| compound | space group | case | theory | remark | surface energy [J/m2] |
|---|---|---|---|---|---|
| ScMn$_{2}$B$_{2}$ | I4/mmm, no. 139 | (112) face | DFT-r2SCAN | - | 2.2 |
| perovskite SrBiO$_{3}$ | - | (100) face | DFT-r2SCAN | - | 0.7 |
| BiInTe | P$\bar{3}$m1, no. 164 | (0001) face | r2SCAN+rVV10 | - | 0.1 |
| Ba$_{3}$Bi$_{2}$O$_{8}$ | R$\bar{3}$m, no. 166 | (10$\bar{1}$1) face | DFT-r2SCAN | - | 0.6 |
| ThNi$_{2}$H$_{6}$ | P6/mmm, no. 191 | (11$\bar{2}$1) face, NM calculation | DFT-r2SCAN | - | 1.1 |
| montebrasite (LiAl(PO$_{4}$)(OH)) | - | (01$\bar{2}$) face | DFT-r2SCAN | - | 0.9 |
| Ga$_{4}$GeSb$_{2}$Se | I$\bar{4}$2m, no. 121 | (102) face | r2SCAN+rVV10 | - | 0.7 |
| TiCo7 | Fm-3m | (331) surface | DFT-r2SCAN | - | 2.6 |
| Zr4TaAl3 | I4/mcm | (110) surface | DFT-r2SCAN | - | 1.9 |
| Ca2HfO4 | Pbam | (010) surface | DFT-r2SCAN | - | 1.3 |
| AgSn$_{2}$Te$_{3}$ | Immm, no. 71 | (112) face | DFT-r2SCAN | - | 0.3 |
| Mg3Rh3Bi | R-3m | (10-11) surface | DFT-r2SCAN | - | 1.1 |
| Fe2Co13 | P-1 | (-113) surface | DFT-r2SCAN | - | 2.4 |
| CsLiCd3O4 | Cm | (001) surface | DFT-r2SCAN | may be polar | 0.6 |
| BaCuN | C2/c, no. 15 | (001) face | DFT-r2SCAN | - | 0.7 |
| CuRuO$_{4}$ | Cmmm, no. 65 | (100) face | DFT-r2SCAN | - | 0.7 |
| Ti$_{2}$InC | P6$_{3}$/mmc, no. 194 | (20$\bar{2}$1) face | DFT-r2SCAN | - | 2.0 |
| Ti$_{6}$Pd$_{7}$Al$_{16}$ | Fm$\bar{3}$m, no. 225 | (100) face | DFT-r2SCAN | - | 1.8 |
| Li$_{2}$BeCl$_{4}$ | Pnma, no. 62 | (121) face | DFT-r2SCAN | - | 0.2 |
| Pd$_{3}$Au$_{7}$ | C2/m, no. 12 | (510) face | DFT-r2SCAN | - | 1.1 |
| Hf$_{6}$NiGa$_{2}$ | P$\bar{6}$2m, no. 189 | (10$\bar{1}$0) face, NM calculation | DFT-r2SCAN | - | 2.0 |
| ZnInPSe | R3m | (01-15) surface | r2SCAN+rVV10 | may be polar | 0.9 |
| AgAlTeSe | Cc | (010) surface | DFT-r2SCAN | - | 0.3 |
| L12 TaIr3 | Pm-3m | (110) surface | DFT-r2SCAN | - | 3.4 |
| Pd$_{3}$Cu$_{5}$ | Im$\bar{3}$m, no. 229 | (100) face | DFT-r2SCAN | - | 1.8 |
| TcP$_{3}$ | Pnma, no. 62 | (301) face | DFT-r2SCAN | - | 1.5 |
| CuHg2AlS4 | I-42m | (100) surface | DFT-r2SCAN | - | 0.4 |
| ScNi$_{5}$ | P6/mmm, no. 191 | (11$\bar{2}$0) face | DFT-r2SCAN | - | 2.2 |
| Ti$_{6}$MnRu$_{5}$ | Immm, no. 71 | (323) face, NM calculation | DFT-r2SCAN | - | 3.0 |
| Cu$_{2}$InAlS$_{4}$ | I$\bar{4}$, no. 82 | (110) face | DFT-r2SCAN | - | 0.6 |
| rock-salt PbSe | Fm-3m | (110) surface | r2SCAN+rVV10 | - | 0.5 |
| Ca$_{3}$Bi$_{2}$O | Pbam, no. 55 | (010) face | r2SCAN+rVV10 | - | 0.6 |